At the transition-state theory on RPBE//r2SCAN+rVV10 level, the etch step (*O)SiF3 + H2O(g) → *OH + SiF3(OH)(g) (H2O breaking the last Si-O back bond; once the site has reacted with 1 HF) on a-SiO₂ with 4.1 OH/nm² (1.45 nm² cell, Si site starting with 1.56, 1.57 and 1.57 Å bonds to F and one 1.59 Å bond to O) (remark: r2SCAN+rVV10 missed its lab check on barriers; a higher saddle may lie on the way; one patch of a glass that a learned potential made; one site of one small amorphous model; the surface is metastable, as it has a lower form) shows a base-10 logarithm of the forward rate per unoccupied site in s⁻¹, from the gas at 1 Torr, 250 °C of -6.6, a base-10 logarithm of the forward rate per unoccupied site in s⁻¹, from the gas at 1 Torr, 600 °C of -3.1, a base-10 logarithm of the forward rate constant in s⁻¹ at 25 °C, with the adsorbed state as the initial state of -8.1, a base-10 logarithm of the forward rate constant in s⁻¹ at 250 °C, with the adsorbed state as the initial state of 0.6 and a base-10 logarithm of the forward rate constant in s⁻¹ at 600 °C, with the adsorbed state as the initial state of 5.2.

At the transition-state theory on rev-vdW-DF2//r2SCAN+rVV10 level, the etch step (*Si)2(*SiCl)Si• + NF3(g) → (*Si)2(*SiCl)SiF + NF2(g) (the dangling bond taking F from NF3) on Si(100)-(2×1):Cl with one Cl per dimer atom (periodic slab with a lateral area of 1.18 nm²) (remark: r2SCAN+rVV10 missed its lab check on barriers; semilocal DFT tends to lower or remove radicals' barriers) shows a log10 of the forward rate per vacant site (s⁻¹) from the gas at a reactant partial pressure of 1 Torr and 25 °C of 4.3, a log10 of the forward rate per vacant site (s⁻¹) from the gas at a reactant partial pressure of 1 Torr and 250 °C of 3.7 and a log10 of the forward rate per vacant site (s⁻¹) from the gas at a reactant partial pressure of 1 Torr and 600 °C of 3.6.